DFT results

| Formula | Symmetry | Method | Smallest vertical gap relative to the band gap Eg, both from DD-r2SCANH [eV] |
|---|---|---|---|
| NaAlTe2 | I4/mcm, no. 140 | DD-r2SCANH with spin-orbit coupling | 0.11 |
| LiSrF3 | Pm-3m, no. 221 | DD-r2SCANH with spin-orbit coupling | 0.03 |
| Cs2BrCl5 | P2/m, no. 10 | DD-r2SCANH with spin-orbit coupling | 0.13 |
| Ba2InSbO6 | Fm-3m, no. 225 | DD-r2SCANH with spin-orbit coupling | 0.00 |
| CsMoO2(AsO4) | Fddd, no. 70 | DD-r2SCANH with spin-orbit coupling | 0.00 |
| Ti2NbO2N3 | Cmc21 | DD-r2SCANH with spin-orbit coupling | 0.13 |
| Ca2CdWO6 | P2_1/c, no. 14 | DD-r2SCANH with spin-orbit coupling | 0.07 |
| RbPb2Br5 | I4/mcm, no. 140 | DD-r2SCANH with spin-orbit coupling | 0.13 |
| KI2O5F | P2_1, no. 4 | DD-r2SCANH with spin-orbit coupling | 0.15 |
| Ba2ZnO3 | Cmcm, no. 63 | DD-r2SCANH with spin-orbit coupling | 0.06 |
| KY2CuS4 | Cmcm, no. 63 | DD-r2SCANH with spin-orbit coupling | 0.13 |
| K2NiSe2 | Immm, no. 71 | DD-r2SCANH with spin-orbit coupling | 0.57 |
| Li4TiGeO6 | Cm, no. 8 | DD-r2SCANH with spin-orbit coupling | 0.02 |
| BaPbS2 | Pm, no. 6 | DD-r2SCANH with spin-orbit coupling | 0.01 |
| Rb2Cd2TeO6 | C2/m, no. 12 | DD-r2SCANH with spin-orbit coupling | 0.04 |
| RbClO3 | R3m | DD-r2SCANH with spin-orbit coupling | 0.00 |
| rhombohedral LaAlO3 | R-3c | DD-r2SCANH with spin-orbit coupling | 0.02 |
| NH4Cl | P-43m | DD-r2SCANH | 0.00 |
| RbTaO3 (rubidium tantalate) | Amm2, no. 38 | DD-r2SCANH with spin-orbit coupling | 0.60 |
| Tl3TaO4 | P6_3, no. 173 | DD-r2SCANH with spin-orbit coupling | 0.33 |
| Li2HfBr6 | C2/m | DD-r2SCANH with spin-orbit coupling | 0.04 |
| LiYS2 | R-3m | DD-r2SCANH with spin-orbit coupling | 1.11 |
| Ba3(BO3)2 (barium orthoborate) | R-3c, no. 167 | DD-r2SCANH with spin-orbit coupling | 0.11 |
| KAsH2 | C2, no. 5 | DD-r2SCANH with spin-orbit coupling | 0.00 |
| RhAsTe | P2_13, no. 198 | DD-r2SCANH with spin-orbit coupling | 0.38 |
| SnF2 (tin difluoride) | Ama2, no. 40 | DD-r2SCANH with spin-orbit coupling | 0.06 |
| TiGeO4 | I-4m2, no. 119 | DD-r2SCANH with spin-orbit coupling | 0.23 |
| LiMgZn3P3 | Cm, no. 8 | DD-r2SCANH with spin-orbit coupling | 0.25 |
| 2H-molybdenum(IV) telluride | P6_3/mmc, no. 194 | DD-r2SCANH with spin-orbit coupling | 0.07 |
| inverse perovskite potassium auride oxide | - | DD-r2SCANH with spin-orbit coupling | 0.07 |
| Li2NbSbO6 | P-1, no. 2 | DD-r2SCANH with spin-orbit coupling | 0.25 |
| BaSrTi2O6 (BST 50/50) | Cm, no. 8 | DD-r2SCANH with spin-orbit coupling | 0.26 |